Calculations on the gas-phase ion-pair formation e⁻ + GaMe(NH2)2 → Ga(NH2)2⁺ + CH3⁻ + e⁻ with ωB97M-V//ωB97X-D3(BJ) (remark: not checked against measurements) yield an Eth (thermochemical, 0 K) of 9.90 eV.
Calculations on gas-phase Br⁺ formation via e⁻ + HfBr → Hf + Br⁺ + 2e⁻ with ωB97M-V//ωB97X-D3(BJ) (remark: not checked against measurements; includes a large, rough spin-orbit shift; an atom's spin-orbit lowering may be too small) yield an Eth (thermochemical, 0 K) of 15.97 eV.
With ωB97M-V//ωB97X-D3(BJ), we obtain for dissociative ionization of gaseous SnCl₂(OH₂) by electron impact to give SnCl₂ + H₂O⁺ + 2 e⁻ (remark: not checked against measurements) an Eth (thermochemical, 0 K) of 13.14 eV.
With CCSD(T)//ωB97X-D3(BJ), we obtain for the gas-phase dissociative electron attachment e⁻ + FeF → Fe + F⁻ (remark: not checked against measurements; a ground state's spin is unsure) an Eth (thermochemical, 0 K) of 1.36 eV.
With PBE0-D3(BJ)//ωB97X-D3(BJ), we obtain for gas-phase negative ion formation via e⁻ + PbS₂ → PbS + S⁻ (remark: not checked against measurements) an Eth (thermochemical, 0 K) of -0.20 eV.
Calculations on the gas-phase dissociative electron attachment e⁻ + SiMeCl → SiMe⁻ + Cl with r²SCAN-D4//ωB97X-D3(BJ) (remark: not checked against measurements) yield an Eth (thermochemical, 0 K) of 3.51 eV.
With B2GP-PLYP-D3(BJ)//ωB97X-D3(BJ), we obtain for the gas-phase dissociative ionization e⁻ + Ga(MeCp) → Ga + MeCp⁺ + 2 e⁻ (remark: not checked against measurements; a ground state's spin is unsure) an Eth (thermochemical, 0 K) of 11.52 eV.
Calculations on the gas-phase ion-pair formation e⁻ + GaMe2(NCO) → GaMe2⁺ + NCO⁻ + e⁻ with CCSD(T)//ωB97X-D3(BJ) (remark: not checked against measurements) yield an Eth (thermochemical, 0 K) of 7.16 eV.
With r²SCAN-D4//ωB97X-D3(BJ), we obtain for the gas-phase dissociative ionization e⁻ + SF2Br → SFBr + F⁺ + 2 e⁻ (remark: not checked against measurements) an Eth (thermochemical, 0 K) of 20.01 eV.
Calculations on the gas-phase dissociative ionization e⁻ + MoCl2(OH) → MoCl(OH) + Cl⁺ + 2 e⁻ with r²SCAN-D4//ωB97X-D3(BJ) (remark: not checked against measurements) yield an Eth (thermochemical, 0 K) of 17.26 eV.
Calculations on the gas-phase dissociative ionization e⁻ + Li(MeCp) → Li + MeCp⁺ + 2 e⁻ with B2GP-PLYP-D3(BJ)//ωB97X-D3(BJ) (remark: not checked against measurements; a ground state's spin is unsure) yield an Eth (thermochemical, 0 K) of 11.37 eV.
With r²SCAN-D4//ωB97X-D3(BJ), we obtain for dissociative ionization of gaseous (SiCl₃)₂O by electron impact to give SiCl₃O + SiCl₃⁺ + 2 e⁻ (parent molecule: hexachlorodisiloxane) (remark: not checked against measurements) an Eth (thermochemical, 0 K) of 13.53 eV.